First-principles data

r²SCAN+rVV10 run on α-cristobalite SiO2(101) with 4.9 single silanols per nm², band of the B-O stretch of O bonded to B and Si (one mode per cell) at the reacting site after the step O-SiMe3* + BCl3 → O-BCl2* + SiMe3Cl (earlier: SiMe3(NMe2) binds at O-H and loses NMe2 as HNMe2), 1.6 nm² cell (remark: the product may have lower forms) finished: d_avg of the bonds involved in the stretching mode = 1.319 Å, longitudinal interatomic force constant (Cartesian IFC) of the bond = 37.9 eV/Å²
r²SCAN+rVV10 run on uncovered (110) face of molybdenum, band of the C-H stretch of CH3 bonded to N (the lower in wavenumber of 2 such; 2 modes per cell) at the reacting site before the step NMe2* → NMe* + CH3* (earlier: NMe2 is adsorbed alone), in-plane cell area of 1.1 nm² finished: d_avg of the bonds involved in the stretching mode = 1.105 Å, longitudinal interatomic force constant (Cartesian IFC) of the bond = 25.7 eV/Å²
rev-vdW-DF2 run on hydroxylated m-HfO2(-111) surface (OH coverage: 2.3 nm⁻² terminal, 2.3 nm⁻² bridging), band of the antisymmetric Hf-O stretch of OH bonded to two Hf (mixed with the Hf-F stretch of F bonded to Hf and W; one mode per cell) at the reacting site after the step O-H* + WF6 → O-WF5* + HF, in-plane cell area of 1.3 nm² (remark: other bonds also changed, which the equation doesn't show; the product may have lower forms) finished: d_avg of the bonds involved in the stretching mode = 2.151 Å
PBEsol run on amorphous InGaZnO4 surface model (OH coverage = 6.9 nm⁻²), band of the Hf-O stretch of O bonded to Hf and two Zn (mixed with the Zn-O stretch of O bonded to Hf and two Zn; skeletal bend at Zn bonded to four O; one mode per cell) at the reacting site after the step O-HfCl3* + H2O → O-HfCl2(OH)* + HCl (earlier: HfCl4 binds at O-H and loses Cl as HCl), in-plane cell area of 1.2 nm² (remark: one small patch, and a learned potential made the glass; other bonds also changed, which the equation doesn't show; the product may have lower forms) finished: d_avg of the bonds involved in the stretching mode = 1.962 Å
rev-vdW-DF2 run on otherwise hydrogen-terminated Si(110) surface, band of the Ge-Si stretch of SiH2 bonded to Cl and Ge (one mode per cell) at the reacting site after the step SiH2Cl2(g) → SiH2Cl* + Cl* (at two bonded surface atoms (bare Ge and bare Ge)), in-plane cell area of 1.3 nm² (remark: the product may have lower forms) finished: d_avg of the bonds involved in the stretching mode = 2.408 Å
r²SCAN+rVV10 run on NH2/NH-terminated β-Si3N4(0001) (6.0 NH2 nm⁻², 6.0 NH nm⁻²), band of the antisymmetric Si-N stretch of NH bonded to two Si (one mode per cell) at the reacting site after the step N-H* + SiCl4 → N-SiCl3* + HCl, in-plane cell area of 1.5 nm² (remark: the product may have lower forms) finished: d_avg of the bonds involved in the stretching mode = 1.681 Å, longitudinal interatomic force constant (Cartesian IFC) of the bond = 24.4 eV/Å²
rev-vdW-DF2 run on 4H-SiC(0001) surface with each topmost Si atom terminated by one OH group, band of the Si-O stretch of OH bonded to Si (the higher in wavenumber of 2 such; one mode per cell) at the reacting site before the step O-H* + HfCl4 → O-HfCl3* + HCl, in-plane cell area of 1.0 nm² (remark: an idealized termination) finished: d_avg of the bonds involved in the stretching mode = 1.670 Å
rev-vdW-DF2 run on AlN(10-10), with one OH on each top Al and one H on each top N, band of the O-H stretch of hydrogen-bonded OH bonded to Al and Hf (one mode per cell) at the reacting site after the step O-H* + HfCl4 → O-HfCl3* + HCl, 0.9 nm² cell (remark: the product may have lower forms) finished: d_avg of the bonds involved in the stretching mode = 0.993 Å
r²SCAN+rVV10 run on Ir(111) + 1/4 ML O (fcc hollows, 2×2), band of the C-H stretch of CH2 bonded to two C (the 3rd highest in wavenumber of 3 such; one mode per cell) at the reacting site after the step Ru(EtCp)2 → C14H17Ru* + H* (Ru(EtCp)2 dissociates at a C-H bond of an ethyl's CH3), in-plane cell area of 1.0 nm² (remark: the product may have lower forms) finished: d_avg of the bonds involved in the stretching mode = 1.113 Å, longitudinal interatomic force constant (Cartesian IFC) of the bond = 23.6 eV/Å²
r²SCAN+rVV10 run on bare InAs(110), band of the antisymmetric Mo-O stretch of O bonded to In and Mo (one mode per cell) at the reacting site after the step MoO2Cl2 → MoO2Cl* + Cl*, in-plane cell area of 1.6 nm² (remark: the product may have lower forms) finished: d_avg of the bonds involved in the stretching mode = 1.721 Å, longitudinal interatomic force constant (Cartesian IFC) of the bond = 39.2 eV/Å²
rev-vdW-DF2 run on hydroxylated (1-102) face of α-Al2O3 with 4.1 singly coordinated and 4.1 multiply coordinated OH groups per nm², band of the O-H stretch of OH bonded to three Al (one mode per cell) at the reacting site after the step O-H* + HfCl4 → O-HfCl3* + HCl, in-plane cell area of 1.2 nm² (remark: the product may have lower forms) finished: d_avg of the bonds involved in the stretching mode = 0.975 Å
rev-vdW-DF2 run on hydroxylated hexagonal La2O3(0001), with 10.0 OH per nm², band of the La-O stretch of O bonded to Hf and three La (the higher in wavenumber of 2 such; one mode per cell) at the reacting site after the step O-H* + O-HfCl3* → (O)2HfCl2* + HCl (earlier: HfCl4 binds at O-H and loses Cl as HCl), 1.2 nm² cell (remark: one of several forms of this termination; the product may have lower forms) finished: d_avg of the bonds involved in the stretching mode = 2.545 Å
PBEsol run on p(2×2) asymmetric-dimer phase of bare Ge(100), band of the symmetric C-H stretch of CH3 bonded to C (4 modes per cell) at the reacting site after the step Hf(NEtMe)4 → Hf(NEtMe)3* + NEtMe*, in-plane cell area of 1.3 nm² (remark: another conformer than in r2SCAN+rVV10; the product may have lower forms) finished: d_avg of the bonds involved in the stretching mode = 1.105 Å
rev-vdW-DF2 run on uncovered (111) face of copper, band of the C-C stretch of CH bonded to two C and Cu (mixed with the C-C stretch of CH bonded to two C; the lower in wavenumber of 2 such; one mode per cell) at the reacting site after the step RuCp2 → Ru(C5H5)* + C5H5*, in-plane cell area of 0.9 nm² (remark: the product may have lower forms) finished: d_avg of the bonds involved in the stretching mode = 1.433 Å
rev-vdW-DF2 run on uncovered (0001) face of ruthenium, band of the C-C stretch of CH bonded to two C (mixed with the bend of CH bonded to two C and Ru; C-C stretch of CH bonded to two C and Ru; one mode per cell) at the reacting site before the step C5H5* + H* → CpH (earlier: CpH dissociates at a bond to H), in-plane cell area of 1.0 nm² finished: d_avg of the bonds involved in the stretching mode = 1.452 Å
PBEsol run on uncovered (111) face of aluminum, band of the antisymmetric Ru-Al stretch of Al bonded to eight Al and Ru (mixed with the motion of the slab's own bonds; one mode per cell) at the reacting site after the step RuCp2 → Ru(C5H5)* + C5H5*, in-plane cell area of 1.1 nm² (remark: the product may have lower forms) finished: d_avg of the bonds involved in the stretching mode = 2.380 Å